Crystal  Case  Functional  Remark  Result
amorphous InGaZnO4 (cooled at 270 K/ps)  H on metal at an O vacancy holding one H (charge -1; with two electrons trapped on metals)  LAK on r2SCAN geometries  such values missed their lab check, which had only other elements; a learned potential made the glass; most sites may ionize in a larger cell; some sites aren't minima in HSE06; most sites include a lasting rearrangement of the glass; most sites are probably less stable than at charge +1  size of the quadrupole coupling C_Q of ²H (mean over the 4 sites where it's bonded to 1 In and 1 Ga) 0.074 MHz
Mo vacancy (V_Mo) in an unsupported 2H-MoS2 monolayer  -  dielectric-dependent range-separated hybrid r2SCAN  -  stable charge state at midgap Fermi level 0.00 e; highest thermodynamically stable charge state 1 e; lower limit of the stable charge-state range -2 e
TS1 for Si–N bond cleavage in Si(NH2)3–NHSi(OH)3 (silicon nitride cluster model) by HF2⁻ in water  3 further explicit waters, etchant at 1 mol/L, associative path; at this point: Si-F forms  B3LYP-D4/C-PCM  -  d(Si–N) for the bond to the leaving group 1.714 angstrom; abs(ν_imag) 144 cm-1; length of the forming Si–F bond 2.381 angstrom; entering group–reaction centre–leaving group angle 80 degrees
isolated system of one neutral manganese atom and one neutral thallium atom  unrestricted formalism, lowest electronic state obtained  scalar-relativistic r2SCAN  -  ⟨S²⟩(R = 2.2 Å) 6.55; ⟨S²⟩(R = 2.4 Å) 6.69; ⟨S²⟩(R = 2.6 Å) 6.79
adsorbed SiHCl3 on bare W(110)  coverage 0.88 per nm², reacted: split into SiHCl2 (on W) and Cl (on W), 1 Si-Cl bond opened  vdW-DF2  the same calculation in r2SCAN+rVV10 missed its lab check; other products may be lower  energy change on reactive adsorption of the gas-phase molecule (negative if exothermic) -2.16 eV
clean molybdenum (110) surface  HCOOH adsorbed, 1.12 nm² surface unit cell  rev-vdW-DF2//r2SCAN+rVV10  this method missed its lab check on desorption  molecular adsorption energy (negative if bound) -1.69 eV
gas-phase reaction MoCl5(hmds) → MoCl5 + hmds  hmds: bis(trimethylsilyl)amido  ωB97M(2)//PBE0-D3(BJ)  not checked against measurements; far from the other functionals  reaction enthalpy for bond cleavage at 298 K 180.5 kJ mol⁻¹
gas-phase reaction AsH2(SMe) → AsH + MeSH  -  transition-state theory on r2SCAN-D4//PBE0-D3(BJ)  not checked against measurements; the products need a change of spin  log10 k∞ (s⁻¹) at 200 °C -5.7; log10 k∞ (s⁻¹) at 300 °C -2.3; log10 k∞ (s⁻¹) at 400 °C 0.1
formation of [Sn(H2PO4)(H2O)4]⁺ from [Sn(H2O)5]²⁺ and H2PO4⁻ with release of H2O in aqueous solution  ligand, in any protonation state: phosphate  DLPNO-CCSD(T)/CBS//B3LYP-D4 plus ωB97M-V/SMD solvation with no outer waters  the same calculation in ωB97M-V/SMD missed its lab check; the method's mean absolute error on like measurements is 9.5 log units  base-10 logarithm of the binding constant K at 25 °C 8.5
Ge(100)-(2×1), with one H on each dimer atom  reaction Ge-H* + SiMe3(NMe2) → Ge-NMe2* + SiHMe3 (SiMe3(NMe2) = (dimethylamino)trimethylsilane), 1.28 nm² cell  optB88-vdW//r2SCAN+rVV10  not checked against measurements  ΔE_rxn (separated reactants → adsorbed products) -0.05 eV; ΔE_r for non-interacting reactants going to non-interacting products 0.25 eV; byproduct desorption energy, E_des 0.30 eV
aqueous SiCl(OH)2-Cl  before any attack on the bond shown by the dash  B3LYP-D4/C-PCM  -  d(Si–Cl) for the bond to the leaving group 2.059 angstrom
reaction Ru(EtCp)(dmpd)* → Ru(dmpd)* + (EtCp)* on Ru(0001) precovered with 5.0 O per nm²  1.59 nm² cell, dmpd: 2,4-dimethylpentadienyl  rev-vdW-DF2  this method missed its lab check on clean surfaces' barriers; the saddle is mainly another motion than the bond's breaking  reaction barrier measured from the adsorbed reactant 1.88 eV; E_a,app (from the gas-phase reactant) 0.33 eV